| Compound | System | Functional | Remark | out-of-plane electronic polarizability per unit area divided by ε_0 (slope of potential step vs. field) [angstrom] |
|---|---|---|---|---|
| two-layer InSe in parallel orientation (lower layer AbbA, upper layer BccB) | stacking listed bottom to top, anions in uppercase, under an out-of-plane electric field D/ε0, positive pointing up, fixed atomic positions | rev-vdW-DF2 | not checked against measurements | 14.84 |
| AbA-CaC-AbA polytype of 3-layer WSe₂ | stacking listed bottom to top, anions in uppercase, under an out-of-plane electric field D/ε0, positive pointing up, fixed atomic positions | r2SCAN+rVV10 | not checked against measurements | 16.63 |
| 3 ML film of WS₂ with layer sequence (AbA)(BcB)(CaC) | stacking listed bottom to top, anions in uppercase, under an out-of-plane electric field D/ε0, positive pointing up, fixed atomic positions | rev-vdW-DF2 | not checked against measurements | 15.59 |